At the DFT (PBEsol) level, Nb1 Si4 Ti2 W1 in Pmm2 shows a calculated Eg of 0.0 eV.